First-principles data

With r2SCAN, we obtain for Zr4Zn (I4/m, no. 87) a mean atoms-in-molecules (AIM) charge on Zr of 0.30 e and a mean atoms-in-molecules (AIM) charge on Zn of -1.17 e. With r2SCAN, we obtain for Fr3Y(AsO4)2 (P-3m1, no. 164) a mean atoms-in-molecules (AIM) charge on Fr of 0.88 e, a mean atoms-in-molecules (AIM) charge on Y of 2.34 e, a mean atoms-in-molecules (AIM) charge on As of 2.80 e and a mean atoms-in-molecules (AIM) charge on O of -1.32 e.